Calculated properties

MS-B86bl predicts that HfZr3Co4Ni4Zn4 (P-43m) (remark: doubtful: it includes the strain energy of another functional's geometry) has a ZrCoNiZn–HfCoNiZn mixing energy (F-43m endmembers as reference) of 0.520 meV atom⁻¹.